Crystal & System & Method & Remark & Result \\
\hline
H-covered In0.5Ga0.5P(001)-2×2 & reaction GaCH3(g) + H* → GaH(CH3)* (insertion in a surface bond) at a surface P atom, 1.28 nm² periodic cell with one H atom on every dimer & transition-state theory on ωB97M-V//r²SCAN+rVV10 & not checked against measurements; one random arrangement of the alloy & log10 of the number of barrier crossings per second per free site from the gas at 1 Torr, 400 °C -0.5; log10 of the number of barrier crossings per second per free site from the gas at 1 Torr, 550 °C 0.1; log10 of the number of barrier crossings per second per free site from the gas at 1 Torr, 700 °C 0.5; log10 of the rate constant in s⁻¹ from the adsorbed state at 400 °C 6.2; log10 of the rate constant in s⁻¹ from the adsorbed state at 550 °C 7.3; log10 of the rate constant in s⁻¹ from the adsorbed state at 700 °C 8.1 \\
pair of neutral La and Bi atoms in vacuum & b = 0 trajectory on the lowest electronic state found, as a function of relative translational energy & scalar-relativistic r²SCAN & not checked against measurements; r2SCAN's free La atom has a configuration that isn't the lowest in CCSD(T); lacks spin-orbit coupling, which matters here & minimum internuclear distance at a collision energy of 1 eV 2.255 Å; minimum internuclear distance at a collision energy of 3 eV 2.158 Å; minimum internuclear distance at a collision energy of 10 eV 1.953 Å; minimum internuclear distance at a collision energy of 30 eV 1.687 Å; minimum internuclear distance at a collision energy of 100 eV 1.353 Å \\
SiGe (space group F-43m) doped with Pb to 1.5×10²¹ cm⁻³ (6.25% substitution of Si) & ordered alloy phase, periodic dopants in the neutral charge state, undoped r2SCAN lattice vectors, spin-orbit effects omitted & r²SCAN & not checked against measurements & ΔE_V on doping (host-core aligned) 0.102 eV; unfolded spectral weight of the valence band maximum 92 %; Pb contribution to the valence band maximum 6.6 %; CBM shift upon doping, with host-core alignment 0.001 eV; Bloch spectral weight of the CB edge 96 %; percentage contribution of lead to the conduction band minimum (CBM) 4.5 % \\
gas-phase dissociative electron attachment e⁻ + Ru(acac)(CO)2 → Ru(CO)2⁻ + acac & acac: acetylacetonato & B2GP-PLYP-D3(BJ)//ωB97X-D3(BJ) & not checked against measurements & 0 K thermochemical limit for the reaction 2.95 eV \\
gaseous Ti(NMe2)(OH) & name: (dimethylamido)(hydroxo)titanium & ωB97M-V without VV10//ωB97X-D3(BJ) & not checked against measurements & α_iso (static, electronic) 14.1 Å3 \\
first transition state in the aqueous cleavage of the Si-O bond of Si(NHSiH3)2(OH)-OSiH3 (a cluster model of silicon oxynitride) by HF with H3O⁺ & 3 further explicit waters, etchant at 1 mol/L, its parts already together, associative path; at this point: Si-F forms and H transfer & ωB97M-V/SMD//B3LYP-D4 & - & Si-O Wiberg bond order (bond to the leaving group) 0.74; central Si atomic charge (IAO) 1.85 e; q_IAO(leaving O) -1.00 e; Wiberg bond index of the forming Si–F bond 0.08 \\
peroxide defect formed by hole self-trapping (charge state +2) in amorphous In-Ga-Zn-O (In:Ga:Zn = 1:3:6) & in a few-Å radius around an O site at the VB edge, original nearest neighbors Ga 1.86 Å, Zn 1.92 Å, In 2.11 Å & HSE06 & a learned potential made the glass; not checked against measurements, and a related check on crystals missed; one site in one model & E_CBM - E(2+/0) 2.15 eV; E(2+/0) - E_VBM 0.50 eV \\
O vacancy near the amorphous La2O3/amorphous SiO2 interface & 0.5 Å into the amorphous La2O3 from interface 1, total charge 0, reaction: the O vacancy + H2 → 2 H on its cations & r²SCAN & one path at one site in one model; not checked against measurements & forward energy barrier 0.13 eV; barrier height for the reverse reaction 1.04 eV; energy of reaction (final minus initial state) -0.92 eV \\
layered hexagonal (held flat) Al0.75Sc0.25N with Be on 18.8% of the cation sites and compensating vacancies on 6.25% of the N sites & stress-free, one quasi-random Al27Sc12Be9N45 cell & r²SCAN+rVV10 & the same calculation in HSE06 missed its lab check & computed band gap (counting any defect levels) 1.97 eV \\
peroxide defect formed by hole self-trapping (charge state +2) in amorphous In-Ga-Zn-O (In:Ga:Zn = 1:4:1) & within a few Å of a VBM O site (initial bond lengths: O–Ga 1.90 Å, O–Zn 1.91 and 1.98 Å), E_F = E_CBM, vs. defect-free film & HSE06 & a learned potential made the glass; not checked against measurements, and a related check on crystals missed; one site in one model; includes a lasting rearrangement of the glass & defect formation energy E^f[X^q] for q = +2 4.72 eV \\
gas-phase dissociation Cu(nacnac)(PH3) → Cu(PH3) + nacnac & nacnac: N,N'-dimethyl-2,4-pentanediiminato & ωB97M-V//ωB97X-D3(BJ) & not checked against measurements & ΔE_diss(0 K) 4.13 eV \\
rearranged form of amorphous SiO2 with F & one impact of a neutral 25 eV H atom, incident along the normal, aimed at a point 0.1 Å from the highest Si atom, on a line that passes 0.89 Å from F 0.8 Å above the top and 0.10 Å from Si 0.4 Å below the top, slab at 0 K, at the moment of the greatest force on the projectile & PBEsol on r²SCAN geometries & not checked against measurements; one trajectory, not a mean; a learned potential made the glass & potential energy with respect to the substrate at rest and the projectile at infinite separation 18.47 eV \\
sapphire (aluminium oxide) & substitutional C on the Al site (C_{Al}), charge 0, spin 1/2, about C3 symmetry, nucleus: C with 3 O at 1.40 Å, part of the defect and with the most spin & DD-PBE0 on HSE06 geometries & - & isotropic HFCC for ¹³C 557 MHz; dipolar part of the ¹³C hyperfine interaction, (A∥ − A_iso)/2 83.1 MHz; integrated spin magnetization in the atom's Voronoi volume 0.724 electrons \\
Si0.5Ge0.5(100)-(2×1):H surface (one H per dimer atom) & reaction Si-H* + BCl3 → Si-BCl2* + HCl (ligand exchange on a hydrogen-ended surface), 1.22 nm² supercell & HSE06-D3(BJ)//r²SCAN+rVV10 & not checked against measurements; one random arrangement of the alloy & activation barrier relative to the adsorbed state 1.44 eV; apparent barrier referenced to separated reactants 1.06 eV; activation energy of the reverse reaction starting from the adsorbed products 0.86 eV; ΔE‡_overall, largest rise from any state to a subsequent one, desorption step included 1.44 eV \\
AlN(0001) fully covered by NH2 and NH3 in a 3:1 ratio, one per top Al site & reaction N-H* + MoCp2H2 → N-MoH2(C5H5)* + CpH (MoCp2H2 = bis(cyclopentadienyl)dihydridomolybdenum), surface cell area 1.00 nm² & r²SCAN+rVV10 & not checked against measurements; other bonds change too; the gaseous product is hardly bound there; the polar slab has an unscreened field & ΔE_rxn (separated reactants → adsorbed products) 1.69 eV \\
an isolated pair of neutral He and Rh atoms & lowest electronic state found, relative to the separate atoms & scalar-relativistic r²SCAN & not checked against measurements & E_int at R = 0.07 Å 10565.1 eV; E_int at R = 0.1 Å 6144.3 eV; E_int at R = 0.125 Å 4239.5 eV; E_int at R = 0.15 Å 3070.5 eV; E_int at R = 0.2 Å 1800.0 eV; E_int at R = 0.25 Å 1169.6 eV \\